First-principles data

Calculations on CsLu7Se11 (Cmce) with DFT-PBE yield a formation energy of -1.8 eV/atom.
With revTPSS, we obtain for zircon-type scandium phosphate (I4_1/amd) a formation energy of -3.0 eV/atom.
With rVV10, we obtain for Sr2SnS3F2 (Pnma) a formation energy of -2.3 eV/atom.
With DFT-r2SCAN, we obtain for CrB-type ScSi (Cmcm) a formation energy of -0.9 eV/atom.